[transition-state theory on r²SCAN+rVV10] hydrogenated amorphous Si network (H₁₂Si₁₀₈) in which 10% of the atoms are H, one CH4 molecule, in the bottleneck ring (11 Si) of one supercell, centered 2.05 Å from the nearest atom of the undistorted network, nearest contact 1.78 Å (H–Si) (remark: not checked against measurements; a learned potential made the glass; bonds of the glass change; a lower path may be missing; uncertain by an order of magnitude or more; a real film may be far more permeable): log10 P at 25 °C for that cell (dilute-gas permeability P in mol/(m·s·Pa)) = -101.0, log10 P at 200 °C for that cell (dilute-gas permeability P in mol/(m·s·Pa)) = -69.4, log10 P at 400 °C for that cell (dilute-gas permeability P in mol/(m·s·Pa)) = -53.4